{"compound": "La2ZnGa2", "space_group": "C2/m", "system": "neutral H interstitial, 30-atom cell, from the pure elements", "method": "r²SCAN", "defect formation energy [eV]": -0.98}